With DFT (r2SCAN), we obtain for Ba2Ag5Ge3 in P-4m2, #115 a DOS at EF of 0.35 per eV per atom. With DFT (r2SCAN), we obtain for Fe5Ni7 in C2/m, #12 a DOS at EF of 0.64 per eV per atom.